Simulation summary

Task: estimate the r2SCAN shifted to the HSE06 gap with spin–orbit coupling result for BaBiAlS4 (P2_1/m).
Answer: refractive index at long wavelengths 2.61, electronic permittivity 6.80, refractive index at 589 nm 2.94, birefringence at long wavelengths 0.130, birefringence at 589 nm 0.090 and onset of direct absorption at 1 per μm 2.43 eV

Task: estimate the r2SCAN+rVV10 shifted to the HSE06 gap result for C14H15NO7 (P2_1).
Answer: refractive index at long wavelengths 1.74, electronic permittivity 3.02, refractive index at 589 nm 1.79, birefringence at long wavelengths 0.330, birefringence at 589 nm 0.413 and Abbe number 17

Task: estimate the r2SCAN shifted to the HSE06 gap result for RaEuZr2O6 (P4/mmm).
Answer: refractive index at long wavelengths 2.05, electronic permittivity 4.22, refractive index at 589 nm 2.15, birefringence at long wavelengths 0.007, birefringence at 589 nm 0.021 and onset of direct absorption at 1 per μm 2.37 eV

Q: What does r2SCAN shifted to the HSE06 gap give for Na2Hf(BO3)2 (R-3)?
A: The refractive index at long wavelengths is 1.69, the electronic permittivity is 2.87, the refractive index at 589 nm is 1.71, the birefringence at long wavelengths is 0.056, the birefringence at 589 nm is 0.059 and the Abbe number is 57.